Computed values

- CaGdCuTeSe2 [Cmcm]: HSE06 calculated E_g (direct) 1.43 eV, calculated SOC-corrected band gap 1.36 eV